We ran DFT (LDA) on a nanosheet of MoSeTe (#160) (2 layers thick) (remark: doubtful) and found that its IP is 5.71 eV.

When the (110) surface of GaP (F-43m) is measured, the ionisation energy is 5.98 eV (single crystal, (110) face, 1x1 surface). When the (110) facet of 3C-gallium monophosphide (3.8 Å thick film) is calculated with PBE+D3, the IP is 5.69 eV.

We ran DFT-PBEsol on the (112̄0) facet of ordered PbS₀.₅Se₀.₅ (#166) (8.5 Å thick film) and found that its IP is 4.66 eV.

We ran DFT-r2SCAN on the (100) facet of beta-copper(I) gallium oxide (10.7 Å thick film) and found that its IP is 5.09 eV.

When the (112̄0) facet of CdZn₂Se₃ (#156) (6.2 Å thick film) is calculated with DFT-PBE, the IP is 5.70 eV.

When the (100) facet of alpha-PbO2-type germanium oxide (8.7 Å thick film) is calculated with DFT (LDA), the IP is 8.66 eV.

We ran DFT (LDA) on the (001) facet of hafnium(IV) selenide (#14) (16.2 Å thick film) and found that its IP is 5.56 eV.

We ran revTPSS on the (001) surface of TiGe2O6 (C2) (5.9 Å film) and found that its IP is 7.85 eV.

When the (100) surface of ZnSiO3 (C2/m) (11.8 Å film) is calculated with DFT-PBEsol, the IP is 6.42 eV.

We ran DFT-PBEsol on the (112̄0) facet of ordered Ga₀.₅Al₀.₅P (#160) (7.7 Å thick film) and found that its IP is 5.58 eV.

We ran DFT-HSE06 on a nanosheet of ordered Mg₀.₅Zn₀.₅Cl₂ (#10) (2 layers thick) and found that its IP is 8.89 eV.

When the (111) facet of beta-lead difluoride (10.4 Å thick film) is calculated with DFT (LDA), the IP is 7.09 eV.

We ran HSE06@PBE on the (010) facet of ordered In₀.₅Ga₀.₅P₀.₅As₀.₅ (#8) (10.2 Å thick film) and found that its IP is 5.45 eV.

We ran DFT-PBE on the (001) surface of SnF2 (P41212) (6.4 Å film) and found that its IP is 5.61 eV.

We ran SCAN on the (112̄0) facet of ordered Cd₀.₅Zn₀.₅O (#160) (6.9 Å thick film) and found that its IP is 5.86 eV.

We ran DFT (LDA) on the (111) facet of fluorite-type barium dichloride (17.1 Å thick film) and found that its IP is 7.27 eV.